| Crystal | Case | Functional | Remark | Result |
|---|---|---|---|---|
| oxygen vacancy in amorphous indium–gallium–zinc oxide (In:Ga:Zn atomic ratio 1:4:1) | 32 electron-trapping sites sampled, Fermi level at the CBM | HISS | a learned potential made the glass; not checked against measurements | site fraction with stable q = 0 88 %; site fraction with stable q = +2 12 % |
| an O vacancy holding two H in amorphous InGaZnO4 of low density (4.75 g/cm³) | 8 sampled sites that can trap electrons, Fermi level at the conduction band minimum | DD-PBE0 | a learned potential made the glass; not checked against measurements | site fraction with stable q = 0 88 %; site fraction with stable q = +2 12 % |
| oxygen vacancy (V_O) in amorphous gallium zinc oxide with Ga:Zn = 2:1 | 32 electron-trapping sites sampled, Fermi level at the CBM | DD-PBE0 | a learned potential made the glass; not checked against measurements | site fraction with stable q = 0 100 % |
| two H sitting in one O vacancy of amorphous Ga₂O₃ | 8 electron-trapping sites sampled, Fermi level at the CBM | r²SCAN | a learned potential made the glass; not checked against measurements | site fraction with stable q = 0 50 %; site fraction with stable q = +2 50 % |
| O vacancy occupied by two H in amorphous Ga-Zn oxide with Ga:Zn = 1:5 | 7 electron-trapping sites sampled, Fermi level at the CBM | HISS | a learned potential made the glass; not checked against measurements | site fraction with stable q = 0 71 %; site fraction with stable q = +2 29 % |
| oxygen vacancy in amorphous indium–gallium–zinc oxide (In:Ga:Zn atomic ratio 3:1:1) | 31 electron-trapping sites sampled, Fermi level at the CBM | DD-PBE0 | a learned potential made the glass; not checked against measurements | site fraction with stable q = 0 61 %; site fraction with stable q = +2 39 % |
| O vacancy occupied by two H in amorphous In-Ga oxide with In:Ga = 1:5 | 8 electron-trapping sites sampled, Fermi level at the CBM | DD-PBE0 | a learned potential made the glass; not checked against measurements | site fraction with stable q = 0 100 % |
| oxygen vacancy (V_O) in amorphous indium zinc oxide with In:Zn = 1:3 | 27 electron-trapping sites sampled, Fermi level at the CBM | HISS | a learned potential made the glass; not checked against measurements | site fraction with stable q = 0 52 %; site fraction with stable q = +2 48 % |